Compound & System & Functional & Remark & Result \\
\hline
the reaction CNH* → NH* + C* on Al-terminated θ-CuAl2(001) & - & optB88-vdW//rev-vdW-DF2 & the same calculation in rev-vdW-DF2 missed its lab check & activation barrier relative to the adsorbed reactant 0.93 eV \\
a-Al$_2$SiO$_5$ & reaction Al-O + HF → Al-F + H-O of one molecule with one Al-O bond, at one 1.72 Å bond selected for a low transition-state energy, attacked Al coordinated by 4 O, leaving O by 1 Si and 1 Al, Al–O–Si angle 121° & PBE0-D3(BJ) on r2SCAN+rVV10 geometries & a learned potential made the glass; the attacked bond doesn't fully break & theoretical Γ-point band gap of the cell at the transition state 6.52 eV; theoretical E$_g$(Γ) of the product cell 6.21 eV \\
perovskite-type SrTiO$_3$/BaZrO$_3$ superlattice with (001) interfaces & 2:2 cation layers per repeat, no external stress & r2SCAN+rVV10 & not checked against measurements & E$_{form}$ from 0.5 perovskite-type SrTiO$_3$ and 0.5 perovskite-type BaZrO$_3$ 142.0 meV per formula unit \\
gaseous MoO2Cl2(NMe3)⁺ & doublet, in loosely held pieces, cation of: dichlorodioxo(trimethylamine)molybdenum & ωB97X-D3(BJ) & - & maximum Hirshfeld spin population on a single O atom 0.01; spin population (Hirshfeld) of each chlorine atom 0.00 \\